1. MnRh<sub>2</sub>Zn (Fm-3m): r2SCAN meta-GGA shear elastic modulus 83 GPa, Young's modulus of elasticity 218 GPa
2. HoIr<sub>2</sub>Si<sub>2</sub> (P4/nmm): r2SCAN meta-GGA volume 16 Å^3/atom